DFT results

TlIn₃F₄ (I4mm, #107); RPA@r2SCAN (remark: doubtful: the cell and its end members may not have kept one structure); alloy formation enthalpy from the P4/nmm parent compounds TlF and InF -13.35 meV per atom
Sc₄AsSb₂Bi (P2/m, #10), biaxially strained by -3.6% in the (001) plane, cell otherwise fixed; HSE06; calculated band gap 0.00 eV
GaAlB₂N₄ (Amm2, #38), (001) biaxial strain, ε = -0.75%; PET-OMat-S (machine-learned potential); lowest Γ-point phonon frequency excluding acoustic modes (imaginary reported as negative) 190.0 cm-1
4Hb-TaS₂, biaxially strained by -2.25% in the (11-20) plane, cell otherwise fixed; r2SCAN+D3(BJ); calculated band gap 0.00 eV
Ba₃MgO (Pm-3m, #221); SOGGA; lowest Γ-point phonon frequency excluding acoustic modes (imaginary reported as negative) 45.60 cm-1
SrPtTeO₆ (P312, #149), (0001) biaxial strain, ε = -4.5%; r2SCAN; lattice constant a 4.996 Å; lattice constant c 5.674 Å; D_calc 6.854 g/cm³; mean nearest-neighbour distance 1.992 Å; minimum distance from O to its nearest neighbors 1.922 Å; longest center-to-vertex distance in the O coordination polyhedron 1.986 Å
YAuInAl₄ (P4/mmm, #123), at the lattice parameters of YRhInAl₄; r2SCAN; mean nearest-neighbour distance 2.710 Å; ⟨dNN⟩ (Au site, 8-fold coordination) 2.592 Å
CdZnSeTe (R3m, #160), at the lattice parameters of HgZnSeTe; PET-OMat-S (machine-learned potential) (remark: without LO-TO splitting); highest phonon wavenumber at q = 0 (without LO–TO splitting) 169 cm-1
Y₃N₂ (C2/m, #12); rMS-RPBEl; calculated band gap 0.00 eV
RbCdSb (P6₃/mmc, #194); PBEsol; average volume per atom 36.2 Å^3/atom
In3AlSb4 (Pm); RS-DDH; calculated minimum direct band gap 0.454 eV
Ta₂Nb₄CN₂ (C2, #5); AM05; D(E) averaged from about 0.2 eV below to about 0.2 eV above EF 0.329 states/eV per atom
Hf₃TaPd₂ (P4mm, #99); PBEsol; incompressibility 157 GPa
Pb6S5 (C2/m), +2% biaxial strain in the (001) plane, other dimensions held; HSE06; strain-induced change in total energy 6.358 meV per atom; avg. in-plane stress (+ = tension) 1.785 GPa
Co₆Zn₃Si₂Ge (Cmmm, #65); rMS-RPBEl; average volume per atom 11.1 Å^3/atom
Ti₂CS (R3m, #160); HSE06 (remark: doubtful: it includes the strain energy of another functional's geometry); heat of formation -1.39 eV atom⁻¹
Sr₂Zn₃HgAl₄ (Amm2, #38); PBEsol; heat of formation -0.32 eV atom⁻¹
Ta₂ZrN₃ (Ima2, #46); optB88-vdW; D(E) averaged from about 0.4 eV below to about 0.4 eV above EF 0.260 states/eV per atom
AgHg2InTe3Se (Cm); PET-MAD-S 1.6 (machine-learned potential); incompressibility 40 GPa
CaZnAsN (P4/nmm, #129); PBEsol (remark: without LO-TO splitting); highest phonon wavenumber at q = 0 (without LO–TO splitting) 742 cm-1
Cd₂Zn₃S₂Se₃ (R3m, #160), (11-20) biaxial strain, ε = -2%; PBEsol; lowest Γ-point phonon frequency excluding acoustic modes (imaginary reported as negative) 27.20 cm-1
Mg₂La₃Sn (Cmmm, #65); optB88-vdW; average volume per atom 30.7 Å^3/atom
SrMg₂F₆ (P-31m, #162); r2SCAN+D3(BJ); electron band mass 0.54 m0
VCu₂ (Cmcm, #63); MACE-MPA-0 (machine-learned potential); elastic Debye temperature θD 362.0 K
TaSe₂ (R-3m, #166), (0001) biaxial strain, ε = +1%; HISS; D(E) averaged from about 0.2 eV below to about 0.2 eV above EF 0.462 states/eV per atom; Fermi-surface average of vF 5.959 10⁵ m/s
CdZn4S3Te2 (R3m), at 2 GPa; PBEsol; average volume per atom 22.9 Å^3/atom
Zr₃Cu₂ (I4/mmm, #139), pressure: 4 GPa; r2SCAN; lowest Γ-point phonon frequency excluding acoustic modes (imaginary reported as negative) 106.9 cm-1
Al2BAs3 (P3m1), +1% uniaxial strain along [0001], other dimensions held; PBEsol; strain-induced change in total energy 1.146 meV per atom; applied uniaxial stress (σ > 0 for tension) 1.889 GPa
YPdAs (Pnma); PBEsol; calculated band gap 0.00 eV
RbLiCd₃O₄ (Cm, #8), uniaxial strain ∥ [010]: +0.5%; PBEsol; average volume per atom 15.3 Å^3/atom
AgCd₂AlSe₄ (I-42m, #121); N12; electron band mass 0.10 m0
Y4Co4SiGe3 (I4mm); r2SCAN; average volume per atom 17.9 Å^3/atom